Compound & Case & Theory & Remark & Result \\
\hline
low-cristobalite SiO2 (101) facet terminated by single silanols at 4.9/nm² & O atom (in Cl3H2MoO2; bonded to H and Mo; donating an H bond to O; one of 2 alike) of the adsorbed product of the step O-MoOCl3* + H2O → O-MoCl3(OH)2* (earlier: MoOCl4 binds at O-H and loses Cl as HCl), coverage 0.61 per nm² & r2SCAN+rVV10 & the product may have lower forms & O-H bond distance 1.00 angstrom; O-Mo bond distance 1.84 angstrom; donated H-bond length (H···O) 1.66 angstrom; z coordinate relative to the highest non-hydrogen atom of the slab without adsorbate 1.3 angstrom \\
hydroxylated (-111) face of monoclinic-phase HfO2 bearing 2.3 terminal and 2.3 bridging OH groups per square nanometer & surface O atom (bonded to H and Hf, and to Si of the adsorbate; 0.6 Å above the adsorbate-free surface's top heavy atom) beside reacted SiMe3Cl (split into C3H9Si (on O) and Cl (on Hf)), coverage 0.76 per nm² & r2SCAN+rVV10 & other products may be lower & O-H bond distance 0.97 angstrom; O-Hf bond distance 2.22 angstrom; O(surface)-Si(adsorbate) bond distance 1.72 angstrom \\
hydroxylated (0001) surface of α-Al2O3 with a bridging OH density of 15.3 nm⁻² & O atom (in CH4AlO; bonded to H and Al; accepting an H bond from O) of the adsorbed product of the step O-AlMe2* + H2O → O-AlMe(OH)* + CH4 (earlier: AlMe3 monomer binds at O-H and loses Me as CH4), coverage 0.73 per nm² & r2SCAN+rVV10 & the product may have lower forms & O-H bond distance 0.96 angstrom; O-Al bond distance 1.78 angstrom; acceptor···H separation in the H bond accepted from O–H 1.75 angstrom; z coordinate relative to the highest non-hydrogen atom of the slab without adsorbate 2.2 angstrom \\
amorphous InGaZnO4 surface with OH at an areal density of 6.9 nm⁻² & surface O atom (bonded to H and In, and to Zr of the adsorbate; donating an H bond to O; level with the adsorbate-free surface's top heavy atom) beside the adsorbed product of the step O-ZrCl3* + H2O → O-ZrCl2(OH)* + HCl (earlier: ZrCl4 binds at O-H and loses Cl as HCl), coverage 0.86 per nm² & r2SCAN+rVV10 & one small patch, and a learned potential made the glass; the surface is metastable, as it has a lower form; the product may have lower forms & O-H bond distance 1.00 angstrom; O-In bond distance 2.20 angstrom; O(surface)-Zr(adsorbate) bond distance 2.06 angstrom; donated H-bond length (H···O) 1.60 angstrom \\